Simulation summary

| formula | space group | system | theory | remark | net spin moment of the cell [μB] | largest spin moment on one atom [μB] |
|---|---|---|---|---|---|---|
| thortveitite-type scandium digermanate | - | Nb_Ge, substituted fraction x = 1/6 | mTASK | - | 1 | 0.759 |
| triclinic Al₃Ga₃PAs₅ | P1, triclinic | Va_Ga[0] (site 2 of 3), 24-atom host supercell | DFT-PBEsol | doubtful | 0.217 | 0.056 |
| orthorhombic In₂MoSbO₈ | Cmmm, orthorhombic | Va_O[0] (next to 1 In, 1 Mo and 1 Sb), 24-atom host supercell | optPBE-vdW | not the ground state; doubtful: the moment doesn't fit the electron count, so bands are partly filled on this k-mesh | 0.994 | 0.649 |
| CuHgF5 | P-1 | neutral Hg vacancy, 28-atom cell | DFT-r2SCAN | - | 0.002 | 1.043 |
| Cd2Hg5Te7 | I-4m2 | neutral Hg vacancy (site 3 of 3), 28-atom cell | DFT (LDA) | doubtful | 0.204 | 0.020 |
| orthorhombic AlGa₃NAs₃ | Pmm2, orthorhombic | Ti_Ga (site 3 of 3), substituted fraction x = 1/12 | r2SCAN+D3(BJ) | - | 1 | 0.616 |
| tetragonal Pb₂MgS₂Se | I4/mmm, tetragonal | Sb_Se, substituted fraction x = 1/5 | DFT (LDA) | doubtful | 0.003 | 0.001 |
| trigonal VInCaF₆ | P312, trigonal | Neᵢ[0], 27-atom host supercell | HLE16 | - | 6 | 2.130 |